{"compound": "Ge(100)(2×1) with two H atoms per dimer (one on each Ge)", "system": "etch step (*Ge)2(*GeH)Ge(NH2) + HF(g) → (*Ge)2GeF(NH2) + *GeH2 (HF breaking the Ge-Ge dimer bond), computational cell spanning 1.28 nm² in the surface plane", "method": "r²SCAN+rVV10", "change in the cell's outward dipole (at the transition state, from the surface before the step) [e Å]": -0.15, "Hirshfeld charge of the reacting F atom (at the transition state) [e]": -0.19, "Hirshfeld charge of the reacting H atom (at the transition state) [e]": 0.07, "change in the cell's outward dipole (with the products adsorbed, from the surface before the step) [e Å]": -0.13}
{"compound": "otherwise clean Si(001)-2×1 with a top layer of Ge", "system": "reaction AsH* → As* + H* (decomposition of an adsorbed fragment; the group's H moves to a surface Ge atom that is two bonds from its site) bridging the two atoms of one dimer (Ge and Ge), calculated in a cell of 2.36 square nanometers", "method": "r²SCAN+rVV10", "change in the cell's outward dipole (at the transition state, from the surface before the step) [e Å]": -0.07}
{"compound": "Si(100)(2×1) with two Cl atoms per dimer (one on each Si)", "system": "etch step (*Si)2(*SiCl)SiCl + Cl2(g) → (*Si)2SiCl2 + *SiCl2 (Cl2 breaking the Si-Si dimer bond; biaxially strained by -2%), computational cell spanning 1.14 nm² in the surface plane", "method": "r²SCAN+rVV10", "change in the cell's outward dipole (after the step, with any gaseous product gone, from the surface before the step) [e Å]": 0.04}
{"compound": "amorphous SiO2 with 4.1 F per nm²", "system": "etch step (*O)3SiF + ClF3(g) → (*O)2SiF2 + *OClF2 (ClF3 breaking the Si-O back bond), at the Si that starts bonded to F at 1.56, O at 1.61, O at 1.62 and O at 1.64 Å, whose 1.64 Å bond breaks, 1.45 nm² cell", "method": "r²SCAN+rVV10", "remark": "one patch of a glass that a learned potential made; one site of one small amorphous model; the surface is metastable, as it has a lower form", "change in the cell's outward dipole (at the transition state, from the surface before the step) [e Å]": -0.18, "change in the cell's outward dipole (with the products adsorbed, from the surface before the step) [e Å]": -0.05}